## VTiSi4 [F222], (110) surface, 8.1 Å film
PBEsol results
nearest-neighbor distance averaged over all atoms: 2.459 Å
separation of the film's two opposite outermost atomic planes: 7.056 Å
shortest interatomic distance: 2.406 Å

## Sb4Se3Te3, neutral Sb vacancy (site 1 of 4) in a sheet, 20-atom cell
r2SCAN results
distance between the outermost atomic planes: 7.103 Å
mean outward displacement of first-shell atoms from the defect site: -0.439 Å
maximum change in position of a host atom: 2.461 Å

## hexagonal Ti3AlC2 [P63/mmc], substitutional phosphorus impurity at the carbon site, substituted fraction x = 1/16
HSE06 results
energy of substitution: 1.26 eV

## hexagonal IrZnIn2 [P63/mmc], neutral iridium-on-indium antisite defect, supercell size: 32 atoms, reference: pure elements
SevenNet-l3i5 (machine-learned potential) results
defect formation enthalpy ΔHf: -0.28 eV

## MgZn6O7 [Cm]
r2SCAN results
unit-cell parameter a: 14.01 Å
unit-cell parameter b: 3.225 Å
length of lattice vector c: 7.882 Å

## rhombohedral BaSrMgPd(11-20) surface [R3m], t_film = 6.9 Å
r2SCAN results
surface formation energy: 0.52 J/m2

## monoclinic Hf2SnGeO8 [C2/m], neutral hafnium vacancy, supercell size: 36 atoms, reference: pure elements
MACE-MPA-0 (machine-learned potential) results
defect formation enthalpy ΔHf: 16.05 eV

## NiAgF2 [R-3m], (11-20) surface, 5.8 Å film
PBEsol results
maximum atom-resolved spin moment: 1.645 μB